* amorphous phase of InGaZnO4 (3 K/ps quench), O atom (bonded to 3 Ga at 1.83 to 1.96 Å), defect-free, quenched sample 7: r2SCAN with semicore states (remark: such values missed their lab check; a learned potential made the glass; the sign means little, as η is near 1) NQCC C_Q for ¹⁷O -2.90 MHz